elementary step CNCO* + * → CN* + CO* on Co(0001) / harmonic transition-state theory on rev-vdW-DF2 (remark: this method missed its lab check on barriers) / log10 of the forward rate constant in s⁻¹ (200 °C): 9.0 / log10 of the forward rate constant in s⁻¹ (300 °C): 9.6 / log10 of the forward rate constant in s⁻¹ (400 °C): 10.0 / log10 of the backward rate constant in s⁻¹ (300 °C, per site at unit coverages): -0.5
polar Pca2₁ phase of ZrO2 with 18.8 cat.% Lu and compensating vacancies on 4.69% of O sites, stress-free, one quasi-random Zr26Lu6O61 cell / HSE (remark: not checked against measurements; the polar phase is strongly distorted) / Hill bulk modulus: 188 GPa / Hill shear modulus: 83 GPa
monoclinic ZrO2 (P21/c) with 3.12% of its metal sites occupied by Sn and 3.12% of its O sites empty, the vacancies being uncompensated, stress-free, one quasi-random Zr31SnO62 cell / DFT-LDA (remark: not checked against measurements) / shortest edge of the pseudocubic cell: 5.086 Å / middle edge of the pseudocubic cell: 5.160 Å / longest edge of the pseudocubic cell: 5.266 Å
[11-2] symmetric tilt GB Σ21(4-21) of FCC copper / RPBE (remark: the same calculation in r2SCAN missed its lab check) / grain boundary energy: 0.710 J/m²
gaseous Ga(C2H5)3 / RPBE//r²SCAN+rVV10 (remark: only r2SCAN+rVV10 has a lab check's verdict) / dimerisation energy (per dimer, negative if bound): 0.54 eV
an isolated pair of neutral C and Hf atoms, lowest electronic state found, head-on collision, by centre-of-mass energy / scalar-relativistic ωB97M-V (remark: not checked against measurements; lacks spin-orbit coupling, which matters here) / distance of closest approach (at 1 eV): 1.393 Å / distance of closest approach (at 3 eV): 1.334 Å / distance of closest approach (at 10 eV): 1.212 Å / distance of closest approach (at 30 eV): 1.047 Å / distance of closest approach (at 100 eV): 0.834 Å
HF/AcOH-induced Si–O scission in Si(OH)2F-OSiH3 (a cluster mimicking SiO2) in aqueous medium, 3 further explicit waters, etchant at 1 mol/L, its parts already together, associative path / PBE0-D3(BJ)/SMD//B3LYP-D4 (remark: this method missed its lab check) / Gibbs energy of the product complex relative to the separated reactants (25 °C): 13.2 kJ/mol
wurtzite GaN, copper-on-gallium substitution (CuGa), charge -1, spin 1/2, about Cs symmetry, nucleus: Ga with 4 N at 1.92 to 1.96 Å, 3.17 Å from the atom with the most spin, mean of 3 alike / r²SCAN on HSE06 geometries / quadrupole coupling eQVzz/h of ⁶⁹Ga: -10.0 MHz / net spin on the atom (in its Voronoi cell): 0.004 electrons
Ti-substituted InGaZnO4 (R3m, 25% of the Ga sublattice, 3.1×10²¹ cm⁻³), crystal with Ga and Zn in separate layers, periodic array of neutral dopants, at the undoped r2SCAN lattice, no spin-orbit coupling / r²SCAN (remark: the same calculation in HSE06 missed its lab check; the band is ill-defined, so it's taken as rigid; dopant states pin the Fermi level, so the carrier count is an estimate) / Fermi level above the valence band edge: 3.500 eV / rise of the absorption edge: 1.777 eV
InGaZnO4 (amorphous, quench rate = 270 K/ps), Ga atom (neighbours O at 1.83, 1.85, 1.85 and 1.86 Å; nearest metal Zn at 3.13 Å; 3.06 Å from the defect) at interstitial H (charge 0; as H on metal; nearest metals Zn at 1.7 Å, In at 2.1 Å, Ga at 2.7 Å, Zn at 2.8 Å and Ga at 3.0 Å) / LAK on r²SCAN geometries (remark: a learned potential made the glass; the structure isn't a minimum in HSE06; the isotropic part lacks core polarization; this form is never the stable one in HSE06) / isotropic ⁶⁹Ga hyperfine coupling: -32.5 MHz / principal ⁶⁹Ga hyperfine value (smallest in size): -31.3 MHz / principal ⁶⁹Ga hyperfine value (middle in size): -32.7 MHz / principal ⁶⁹Ga hyperfine value (largest in size): -33.4 MHz
amorphous indium-gallium oxide (2:1 In:Ga), O atom (bonded to 3 In and 1 Ga; 2.71 Å from the defect) at interstitial H (charge -1; as H on metal; nearest metals In at 1.9 Å, In at 2.0 Å, In at 2.4 Å, Ga at 2.7 Å and Ga at 3.2 Å) / HSE06 on r²SCAN geometries (remark: such values missed their lab check; a learned potential made the glass; usually not the lowest form at this charge) / quadrupole coupling C_Q of ¹⁷O: -3.36 MHz
(100) surface of silicon, initially bare with p(2×2) buckled dimers, after addition of 13.5 fluorine atoms per square nanometer, one impact of a neutral 25 eV Ar atom, incident along the normal, aimed at a point 0.1 Å from the middle of the widest gap between the top atoms, on a line that passes 1.44 Å from F 0.5 Å below the top and 0.89 Å from Si 3.5 Å below the top, slab at 0 K, depths below the host's highest atom, negative above it / r²SCAN molecular dynamics (remark: one trajectory, not a mean) / depth of the projectile (at 1.2 fs): -3.00 Å / depth of the projectile (at 7.1 fs): -2.35 Å / depth of the projectile (at 13 fs): -1.70 Å / depth of the projectile (at 19 fs): -1.05 Å / depth of the projectile (at 25.2 fs): -0.40 Å / depth of the projectile (at 31.9 fs): 0.23 Å
atomic F adsorbed on fluorinated monoclinic ZrO2(001), with 7.5 bridging F per nm², coverage 0.93 per nm² / rev-vdW-DF2//r²SCAN+rVV10 (remark: not checked against measurements) / adsorption energy (negative if bound): -2.22 eV / adsorption energy (against half a free F2 molecule): -1.04 eV
amorphous oxide with a metal composition of In:Ga:Zn = 5:1:3, In atom (bonded to 5 O; 3.92 Å from the defect) at an O vacancy (charge 0; the missing O was bonded to 3 In and 1 Zn; nearest metals In at 1.7 Å, In at 1.8 Å, In at 2.7 Å, Zn at 2.7 Å and In at 3.6 Å) / LAK on r²SCAN geometries (remark: such values missed their lab check, which had only other elements; a learned potential made the glass) / quadrupole coupling C_Q of ¹¹⁵In: -121 MHz
amorphous In-Ga-Zn oxide (In:Ga:Zn = 1:2:1), O atom (bonded to 1 In and 3 Ga at 1.86 to 2.25 Å), defect-free, quenched sample 3 / r²SCAN with semicore states (remark: such values missed their lab check; a learned potential made the glass) / quadrupole coupling C_Q of ¹⁷O: 4.51 MHz
cubic CoSi2 (space group Fm-3m), free-standing 0.75 nm thick (110) film, 4 atomic layers, with 5 N atoms/nm² adsorbed in an ordered layer on the top face, 300 K, current along [1-10] / PBEsol on rescaled r²SCAN geometries (remark: not checked against measurements) / ballistic conductance per width (Fermi level shifted by -0.2 eV): 5.30 G₀/nm / ballistic conductance per width (Fermi level shifted by -0.1 eV): 5.74 G₀/nm / ballistic conductance per width (Fermi level shifted by +0.1 eV): 6.03 G₀/nm / ballistic conductance per width (Fermi level shifted by +0.2 eV): 5.00 G₀/nm
the gas-phase reaction BCl2(acac) → BCl2 + acac, acac: acetylacetonato / r²SCAN-D4//PBE0-D3(BJ) (remark: not checked against measurements) / bond dissociation enthalpy at 298 K: 535.4 kJ/mol
3C-SiC (F-43m) with Ga on 6.25% of the Si sites (3.0×10²¹ cm⁻³), periodic array of neutral dopants, at the undoped r2SCAN lattice, no spin-orbit coupling / r²SCAN (remark: the same calculation in HSE06 missed its lab check) / theoretical change in the band gap (undoped host with as many holes in jellium): 0.077 eV / optical effective mass (undoped host with as many holes in jellium): 0.740 m_e / unscreened plasma energy (undoped host with as many holes in jellium): 2.37 eV
solid Ir(C6H10)(C5H5) (C6H10 has SMILES C=CCCC=C), molecular crystal, space group Pc, 2 formula units per primitive cell, hypothetical packing copied from the Co analogue, an ordered model of a disordered crystal / rev-vdW-DF2 (remark: this method missed its lab check on differences between like compounds; this functional's sublimation energies depend on the pseudopotentials) / static sublimation energy (no vibrations): 91.1 kJ/mol / sublimation enthalpy at 298 K (estimated as the static energy minus 2RT): 86.2 kJ/mol / energy to separate the crystal into unrelaxed molecules: 92.9 kJ/mol / energy change of a free molecule on relaxing from its shape in the crystal: -1.8 kJ/mol
clean m-HfO2(-111), C atom (bonded to 3 H and N; C-N 1.45 Å; one of 7 alike) of intact adsorbed Hf(NMe2)4, coverage 0.76 per nm² / r²SCAN+rVV10 / shortest bond length C-H: 1.09 Å / longest bond length C-H: 1.10 Å / height above the adsorbate-free surface's top heavy atom: 4.1 Å
an isolated pair of neutral Re and Au atoms, lowest electronic state found, relative to the separate atoms / scalar-relativistic MP2 (remark: not checked against measurements) / interaction energy (0.45 Å apart): 7781.0 eV / interaction energy (0.5 Å apart): 5439.1 eV / interaction energy (1 Å apart): 320.8 eV
α-quartz SiO2 (space group P3_221), complex formed by the oxygen vacancy and a phosphorus-on-silicon substitution (VO–PSi), net spin 1 μB at charge +2 and 0 μB at charge +1, in a metastable form at charge +1 / r²SCAN (remark: this method missed its lab check) / transition level above valence band (+2/+1): 1.04 eV / transition level below conduction band (+2/+1): 5.56 eV
cyclo[C(CH2CH3)(SiCl3)CHCHCHCH] adsorbed on Ni-terminated δ-Ni2Si(100) (axes b < a < c) / optB88-vdW//rev-vdW-DF2 (remark: the same calculation in rev-vdW-DF2 missed its lab check) / adsorption energy (negative if bound): -1.99 eV / formation energy (against CH4(g), SiH4(g), HCl(g) and H2(g)): 2.52 eV
parallel bilayer of WSi2N4 midway between AbBcBbA BcCaCcB and AbBcBbA CaAbAaC stacking, sites lettered from the bottom, anions in capitals, in an applied vertical field D/ε0, positive upward, atoms held fixed / r²SCAN+rVV10 (remark: not checked against measurements) / energy relative to AbBcBbA BcCaCcB stacking at -2 V/nm: 11.63 meV per unit cell / energy relative to AbBcBbA BcCaCcB stacking at -1 V/nm: 12.17 meV per unit cell / energy relative to AbBcBbA BcCaCcB stacking at -0.4 V/nm: 12.49 meV per unit cell / energy relative to AbBcBbA BcCaCcB stacking at 0 V/nm: 12.71 meV per unit cell / energy relative to AbBcBbA BcCaCcB stacking at 0.4 V/nm: 12.92 meV per unit cell / energy relative to AbBcBbA BcCaCcB stacking at 1 V/nm: 13.24 meV per unit cell